Calculated properties

Task: estimate the r²SCAN result for Ba4Ti3O10 in Fmm2.
Answer: volume 14.0 A^3/atom

Q: What does r²SCAN give for Co21Al2B6 in Fm-3m?
A: The volume is 9.7 A^3/atom.